First-principles data

Task: estimate the r²SCAN+U+rVV10 result for monoclinic V₃SBr₇ [Cm, no. 8].
Answer: average net Bader charge per V atom 1.60 e, average net Bader charge per S atom -0.92 e and average net Bader charge per Br atom -0.56 e

Q: What does r²SCAN+rVV10 give for monoclinic K₂ZrBr₂Cl₄ [C2/m, no. 12]?
A: The average net Bader charge per K atom is 0.88 e, the average net Bader charge per Zr atom is 2.40 e, the average net Bader charge per Br atom is -0.66 e and the average net Bader charge per Cl atom is -0.71 e.

Task: estimate the r²SCAN result for La3Ni6Ga2 [Im-3m].
Answer: average net Bader charge per La atom 1.11 e, average net Bader charge per Ni atom -0.44 e and average net Bader charge per Ga atom -0.31 e

Task: estimate the r²SCAN result for cubic BaAg₅ [F-43m, no. 216].
Answer: average net Bader charge per Ba atom 1.22 e and average net Bader charge per Ag atom -0.24 e

Task: estimate the r²SCAN result for cubic CrCoIrAl [F-43m, no. 216].
Answer: average net Bader charge per Cr atom 0.93 e, average net Bader charge per Co atom -0.46 e, average net Bader charge per Ir atom -2.56 e and average net Bader charge per Al atom 2.09 e

Task: estimate the r²SCAN+rVV10 result for trigonal CH₆Cl₃HgN [P3₂, no. 145].
Answer: average net Bader charge per N atom -1.12 e, average net Bader charge per H atom 0.28 e, average net Bader charge per Hg atom 0.90 e, average net Bader charge per C atom 0.26 e and average net Bader charge per Cl atom -0.57 e

Q: What does r²SCAN give for tetragonal CaRh₂Ge₂ [P4/nmm, no. 129]?
A: The average net Bader charge per Ca atom is 1.44 e, the average net Bader charge per Rh atom is -0.81 e and the average net Bader charge per Ge atom is 0.09 e.

Q: What does r²SCAN give for triclinic K₇Ag₃O₈ [P1, no. 1]?
A: The average net Bader charge per K atom is 0.82 e, the average net Bader charge per Ag atom is 1.01 e and the average net Bader charge per O atom is -1.10 e.

Task: estimate the r²SCAN+U+rVV10 result for hexagonal CsMnI₃ (cesium manganese iodide) [P6₃/mmc, no. 194].
Answer: average net Bader charge per Cs atom 0.85 e, average net Bader charge per Mn atom 1.21 e and average net Bader charge per I atom -0.69 e

Task: estimate the r²SCAN result for tetragonal LaYAgZn [P4mm, no. 99].
Answer: average net Bader charge per La atom 1.17 e, average net Bader charge per Y atom 1.53 e, average net Bader charge per Ag atom -1.39 e and average net Bader charge per Zn atom -1.32 e

Q: What does r²SCAN give for rhombohedral Fe₄NiGe₂ [R-3m, no. 166]?
A: The average net Bader charge per Fe atom is 0.16 e, the average net Bader charge per Ni atom is -0.18 e and the average net Bader charge per Ge atom is -0.23 e.

Q: What does r²SCAN+rVV10 give for tetragonal MgXe₂ [P4/nmm, no. 129]?
A: The average net Bader charge per Mg atom is 0.03 e and the average net Bader charge per Xe atom is -0.01 e.

Task: estimate the r²SCAN result for trigonal LaBi₂O₆ [P-31m, no. 162].
Answer: average net Bader charge per La atom 2.27 e, average net Bader charge per Bi atom 2.40 e and average net Bader charge per O atom -1.18 e

Q: What does r²SCAN+U give for monoclinic SrVSi₂O₆ [C2/c, no. 15]?
A: The average net Bader charge per Sr atom is 1.65 e, the average net Bader charge per V atom is 1.56 e, the average net Bader charge per Si atom is 3.31 e and the average net Bader charge per O atom is -1.64 e.

Q: What does r²SCAN+rVV10 give for RbLiAgBr3 [P21/m]?
A: The average net Bader charge per Rb atom is 0.84 e, the average net Bader charge per Li atom is 0.90 e, the average net Bader charge per Ag atom is 0.49 e and the average net Bader charge per Br atom is -0.75 e.

Q: What does r²SCAN give for triclinic BaYF₅ [P-1, no. 2]?
A: The average net Bader charge per Ba atom is 1.73 e, the average net Bader charge per Y atom is 2.41 e and the average net Bader charge per F atom is -0.83 e.

Task: estimate the r²SCAN result for orthorhombic V₃PtN [Pmmm, no. 47].
Answer: average net Bader charge per V atom 1.11 e, average net Bader charge per Pt atom -1.56 e and average net Bader charge per N atom -1.76 e

Q: What does r²SCAN+U give for orthorhombic Sr₄Sn₃VO₁₂ [Fmmm, no. 69]?
A: The average net Bader charge per Sr atom is 1.64 e, the average net Bader charge per Sn atom is 2.63 e, the average net Bader charge per V atom is 2.25 e and the average net Bader charge per O atom is -1.39 e.

Q: What does r²SCAN give for La4Ni2Au5 [P2/m]?
A: The average net Bader charge per La atom is 1.55 e, the average net Bader charge per Ni atom is -0.65 e and the average net Bader charge per Au atom is -0.98 e.

Task: estimate the r²SCAN+rVV10 result for monoclinic SrCa₂SnBr₈ [P2/m, no. 10].
Answer: average net Bader charge per Sr atom 1.60 e, average net Bader charge per Ca atom 1.58 e, average net Bader charge per Sn atom 1.23 e and average net Bader charge per Br atom -0.75 e

Task: estimate the r²SCAN result for Y2CuZn7 [P-4m2].
Answer: average net Bader charge per Y atom 1.72 e, average net Bader charge per Cu atom -0.49 e and average net Bader charge per Zn atom -0.42 e

Q: What does r²SCAN give for orthorhombic TaNb₆Ir [Cmmm, no. 65]?
A: The average net Bader charge per Ta atom is -0.06 e, the average net Bader charge per Nb atom is 0.34 e and the average net Bader charge per Ir atom is -1.98 e.

Q: What does r²SCAN give for monoclinic Ti₅Ta₂Al₂ [C2/m, no. 12]?
A: The average net Bader charge per Ti atom is 0.72 e, the average net Bader charge per Ta atom is -1.04 e and the average net Bader charge per Al atom is -0.76 e.

Q: What does r²SCAN+rVV10 give for rhombohedral Mn₃CrSe₈ [R-3m, no. 166]?
A: The average net Bader charge per Mn atom is 1.14 e, the average net Bader charge per Cr atom is 1.22 e and the average net Bader charge per Se atom is -0.58 e.

Q: What does r²SCAN give for hexagonal HfMn₆GaSn₅ [P-6m2, no. 187]?
A: The average net Bader charge per Hf atom is 1.39 e, the average net Bader charge per Mn atom is 0.24 e, the average net Bader charge per Ga atom is -0.60 e and the average net Bader charge per Sn atom is -0.45 e.

Task: estimate the r²SCAN result for La6RuPt3 [P21/c].
Answer: average net Bader charge per La atom 1.27 e, average net Bader charge per Ru atom -1.85 e and average net Bader charge per Pt atom -1.92 e

Q: What does r²SCAN+rVV10 give for tetragonal K₄AgBr₆ [P4/mnc, no. 128]?
A: The average net Bader charge per K atom is 0.84 e, the average net Bader charge per Ag atom is 0.61 e and the average net Bader charge per Br atom is -0.66 e.

Q: What does r²SCAN give for La2RhAgAu [P21/m]?
A: The average net Bader charge per La atom is 1.41 e, the average net Bader charge per Rh atom is -1.18 e, the average net Bader charge per Ag atom is -0.38 e and the average net Bader charge per Au atom is -1.25 e.

Q: What does r²SCAN give for La2MnRh4Sb3 [P-4m2]?
A: The average net Bader charge per La atom is 1.58 e, the average net Bader charge per Mn atom is 0.65 e, the average net Bader charge per Rh atom is -0.91 e and the average net Bader charge per Sb atom is -0.06 e.

Task: estimate the r²SCAN result for monoclinic Ti₃TaW [C2/m, no. 12].
Answer: average net Bader charge per Ti atom 0.89 e, average net Bader charge per Ta atom -0.75 e and average net Bader charge per W atom -1.92 e

Q: What does r²SCAN give for monoclinic CuTi₈N₄ [C2/m, no. 12]?
A: The average net Bader charge per Cu atom is -1.24 e, the average net Bader charge per Ti atom is 1.13 e and the average net Bader charge per N atom is -1.95 e.

Q: What does r²SCAN+U+rVV10 give for rhombohedral Ca₃VCl₈ [R-3m, no. 166]?
A: The average net Bader charge per Ca atom is 1.59 e, the average net Bader charge per V atom is 1.45 e and the average net Bader charge per Cl atom is -0.78 e.